1. BaMg2As2 (Pnma): r2SCAN+rVV10 energy of formation -1.12 eV per atom